Computed values

1. AuCa$_{6}$Sr$_{2}$ in No. 225: DFT (r2SCAN) unscreened Drude plasma energy 3.20 eV, ħω of the lowest plasmon 4.07 eV, transparency window width above the plasmon energy 0.04 eV, −Re(ε)/Im(ε) at a wavelength of 633 nm 1.4, total solar absorptance of an opaque surface 31 %, visible light transmittance of a 10 nm film 58 %
2. AuPd$_{3}$Sr$_{2}$Ge$_{4}$ in No. 115: DFT (r2SCAN) unscreened Drude plasma energy 4.97 eV, minimum unscreened plasma energy over polarizations 3.19 eV, ħω of the lowest plasmon 12.65 eV, −Re(ε)/Im(ε) at a wavelength of 633 nm 1.0, total solar absorptance of an opaque surface 32 %, visible light transmittance of a 10 nm film 43 %
3. Zn$_{2}$Pt$_{2}$LaSr in No. 164: DFT (r2SCAN) unscreened Drude plasma energy 4.35 eV, minimum unscreened plasma energy over polarizations 3.37 eV, ħω of the lowest plasmon 11.81 eV, −Re(ε)/Im(ε) at a wavelength of 633 nm 0.65, total solar absorptance of an opaque surface 41 %, visible light transmittance of a 10 nm film 41 %
4. AgIrSc$_{2}$ in No. 225: DFT (r2SCAN) unscreened Drude plasma energy 4.66 eV, ħω of the lowest plasmon 12.63 eV, −Re(ε)/Im(ε) at a wavelength of 633 nm 0.25, total solar absorptance of an opaque surface 45 %, visible light transmittance of a 10 nm film 42 %, mean imaginary part of the interband dielectric function from 800 to 2500 nm 29